First-principles data

| compound | symmetry | case | theory | remark | work function [eV] |
|---|---|---|---|---|---|
| AlTaCSi (11-20) | R3m | 4.5 Å thick film | AM05 | - | 3.92 |
| Na3N | P6/mmm | (11-20) surface, 8.9 Å film | PBEsol | - | 2.27 |
| B2 MgAg | Pm-3m | (110) surface, 11.6 Å film | PBE | - | 4.12 |
| Li2MnCoAs2 | P-4m2 | (001) surface, 18.7 Å film | PBE | doubtful | 2.84 |
| Co2NiSi6 (1 0 0) | I4/mmm | 3.8 Å thick film | LDA | - | 4.86 |
| L12 HfAl3 (1 1 1) | - | 11.7 Å thick film | PBE | - | 4.39 |
| C | - | B substituting for C in a sheet, 1 in 32 | PBE | - | 5.14 |
| MnFe6 (0 0 1) | C2/m | 16.9 Å thick film | PBE | doubtful | 4.18 |
| AuCd3 (1 1 1) | Pm-3m | 9.8 Å thick film | revPBE | - | 4.15 |
| Ti2NO (11-20) | R-3m | 4.5 Å thick film | PBEsol | - | 3.36 |
| TiIrSi2 (1 0 0) | Pmn21 | 3.9 Å thick film | PW91 | - | 4.55 |
| BaAl4 (1 0 0) | I4/mmm | 13.6 Å thick film | PBEsol | - | 3.50 |